Computed values

IGZO (P2/m, monoclinic), N substituting for O (NO), cation-ordered cell, O site with 2 Ga + 2 Zn neighbours and average bond length 2.03 Å, M = 1 μB at charge 0, M = 0 μB at charge -1 | r2SCAN (remark: such barriers missed their lab check, and real ones can be far lower) | height of the crossing point above the initial-state minimum in the configuration coordinate diagram, electron capture at q = 0: 0.06 eV | Marcus-theory energy barrier to electron capture, initial charge 0: 0.04 eV | classical hole trapping barrier from configuration-coordinate potential energy curves, defect charge -1 before capture: 0.13 eV | Marcus barrier height for hole trapping at the defect with charge -1: 0.05 eV
NH3 adsorbed on bare α-quartz SiO2(0001), closed by siloxane bridges, coverage 0.70 per nm², intact | rev-vdW-DF2//r2SCAN+rVV10 (remark: not checked against measurements) | E_ads (negative for stable adsorption): -0.17 eV